orthorhombic Ir5Re in Cmmm, no. 65; HSE06; ΔE_f -0.1 eV atom⁻¹